DFT results

Crystal, Symmetry, Functional, Remark, Magnetization M [Bohr magnetons per atom]
Co2O7Pr2, Fd-3m, r²SCAN+U, 4f moments left out, 0.0
AsLa4O2, P3m1, r²SCAN+rVV10, the magnetic order is undecided, 0.1
Cu3Sr, R-3m, r2SCAN meta-GGA, -, 0.0
CaCrO3, P4/mbm, r²SCAN+U, -, 0.0
C5Ca2Co5LuY2, P-4m2, r2SCAN meta-GGA, -, 0.0
As4Ba3Mo2, Cmmm, r2SCAN meta-GGA, -, 0.0
PbNi2SnO6, R3, r²SCAN+U, -, 0.0
Al2HfTe5, C2/m, r²SCAN+rVV10, -, 0.0
BaZnSb2O5, P21/c, r2SCAN meta-GGA, -, 0.0
Ba3N2, R-3c, r2SCAN meta-GGA, -, 0.0
CoLa2O6Sr, Pna21, r²SCAN+U, the magnetic order is undecided, 0.5
B3Nb5, Amm2, r2SCAN meta-GGA, -, 0.0